Simulation summary

Compound; Space group; Case; Theory; Remark; Result
zinc-blende silicon carbide; -; vanadium-on-carbon substitution, charge +1, 2 unpaired electrons, V relaxed off the site, like an interstitial beside a vacancy, no free-carrier scattering, 1e20 defects/cm³; HSE06 (partly with r²SCAN force constants) + T-matrix and Boltzmann transport; "the same calculation in r2SCAN missed its lab check on dopants that give free carriers; leaves out scattering by the defect's spin or reorientation; may not be converged in the phonon mesh"; lattice thermal conductivity at 300 K with defect scattering from the mass difference only 304 W/mK
hexagonal gallium nitride; -; lead-on-gallium substitution, charge -1, no free-carrier scattering, 1e20 defects/cm³, averaged over directions; HSE06 (partly with r²SCAN force constants) + T-matrix and Boltzmann transport; "the same calculation in r2SCAN missed its lab check on dopants that give free carriers; the defect's scattering is probably a little low"; "phonon thermal conductivity at 300 K with mean free paths limited to 20 nm by boundary scattering 15.4 W/mK; phonon thermal conductivity at 300 K with mean free paths limited to 100 nm by boundary scattering 30.5 W/mK; phonon thermal conductivity at 300 K with mean free paths limited to 1000 nm by boundary scattering 46.6 W/mK"
beta-silicon nitride; P6₃/m, #176; hafnium-on-silicon substitution, charge -2, no free-carrier scattering, averaged over directions; r²SCAN + T-matrix and Boltzmann transport; "this method missed its lab check on dopants that give free carriers; the defect's scattering is probably a little low; this method makes the pure crystal's conductivity far too high"; "lattice thermal conductivity at 300 K for a defect concentration of 1 × 10¹⁷ cm⁻³ 203 W/mK; κ_L at 300 K with 1 × 10¹⁸ defects/cm³ 187 W/mK; κ_lat(300 K) at a defect concentration of 1×10¹⁹ cm⁻³ 125 W/mK; phononic thermal conductivity at 300 K with 1 × 10²⁰ defects per cubic centimeter 47.9 W/mK"